Calculations on Li2CeSbS4 (space group Imma) with r²SCAN yield an electron mass (along a) of 0.43 m_e, an electron mass (along c) of 1.1 m_e and an electron mass (along b) of 1.9 m_e.

With r²SCAN, we obtain for TaInMg₂O₆ (space group #146) an electron mass (in the ab plane) of 1.2 m_e and an electron mass (along c) of 1.1 m_e.

With r²SCAN, we obtain for Cr₂BiCsO₈ (space group #12) an electron mass (along b) of 0.70 m_e and an electron mass (along a) of 1.3 m_e.

With r²SCAN+rVV10, we obtain for In₄KBr₅ (space group #87) an electron mass (in the ab plane) of 0.43 m_e and an electron mass (along c) of 0.33 m_e.

Calculations on SnTi₃O₈ (space group #71) with r²SCAN yield an electron mass (along c) of 0.73 m_e, an electron mass (along a) of 0.77 m_e and an electron mass (along b) of 6.0 m_e.

Calculations on Tl₂K₃CsCl₆ (space group #12) with r²SCAN+rVV10 yield an electron mass (along b) of 0.71 m_e, an electron mass (at 16° from [101]) of 1.1 m_e and an electron mass (at 26° from [10−1]) of 2.7 m_e.

With r²SCAN+rVV10, we obtain for Tl₃SbBr₆ (space group #84) an electron mass (in the ab plane) of 0.71 m_e and an electron mass (along c) of 0.46 m_e.

With r²SCAN, we obtain for ZrAcSbO₆ (space group #163) an electron mass (in the ab plane) of 0.51 m_e and an electron mass (along c) of 1.4 m_e.

Calculations on C₂O₅F₂ (space group #92) with r²SCAN+rVV10 yield an electron mass (in the ab plane) of 3.1 m_e.

Calculations on PuMgCsSe₃ (space group #63) with r²SCAN+rVV10 yield an electron mass (along c) of 5.4 m_e.

Calculations on Cs2NpS2Cl2 (space group I4/mmm) with r²SCAN+rVV10 yield an electron mass (in the ab plane) of 1.9 m_e.

With r²SCAN+U, we obtain for TaTiO₄ (space group #35) an electron mass (along b) of 1.4 m_e, an electron mass (along a) of 3.1 m_e and an electron mass (along c) of 3.7 m_e.

Calculations on LiSbTeO6 (space group P-31c) with r²SCAN yield an electron mass (in the ab plane) of 0.40 m_e and an electron mass (along c) of 0.64 m_e.

Calculations on In₃KCs₂F₁₂ (space group #166) with r²SCAN yield an electron mass (in the ab plane) of 0.58 m_e and an electron mass (along c) of 0.71 m_e.

Calculations on Ti₂FeCsO₆ (space group #15) with r²SCAN+U yield an electron mass (along b) of 2.3 m_e, an electron mass (at 6° from [10−1]) of 3.7 m_e and an electron mass (at 16° from [101]) of 5.3 m_e.

With r²SCAN, we obtain for EuCs₃Sb₂O₆ (space group #164) an electron mass (in the ab plane) of 3.9 m_e.

Calculations on C4H3N3 (space group Pc) with r²SCAN+rVV10 yield an electron mass (at 8° from [101]) of 3.1 m_e, an electron mass (along b) of 4.4 m_e and an electron mass (at 25° from [10−1]) of 19 m_e.

With r²SCAN, we obtain for Cd₂Na₃SbO₆ (space group #12) an electron mass (at 2° from the normal to the ab plane) of 0.37 m_e and an electron mass (across that direction) of 0.30 m_e.

Calculations on AuRbBr₂ (space group #166) with r²SCAN+rVV10 yield an electron mass (in the ab plane) of 0.83 m_e and an electron mass (along c) of 0.40 m_e.

Calculations on C₈H₁₄N₂O₅ (space group #9) with r²SCAN+rVV10 yield an electron mass (along [10−1]) of 3.5 m_e, an electron mass (along b) of 6.5 m_e and an electron mass (at 26° from the normal to the bc plane) of 22 m_e.

Calculations on Zn₂Na₂O₃ (space group #96) with r²SCAN yield an electron mass (in the ab plane) of 0.31 m_e and an electron mass (along c) of 0.30 m_e.

With r²SCAN, we obtain for Ca3Sc2(SeO3)6 (space group R-3c) an electron mass (in the ab plane) of 4.0 m_e and an electron mass (along c) of 3.2 m_e.

Calculations on TeOF2 (space group Pnna) with r²SCAN+rVV10 yield an electron mass (along c) of 1.5 m_e, an electron mass (along a) of 2.2 m_e and an electron mass (along b) of 2.6 m_e.

Calculations on Ir₃CoK₄S₈ (space group #166) with r²SCAN yield an electron mass (in the ab plane) of 0.72 m_e and an electron mass (along c) of 1.4 m_e.